Simulation summary

With r2SCAN, we obtain for NaTlO2 (R-3m) a volume of 13.4 Å³ per atom.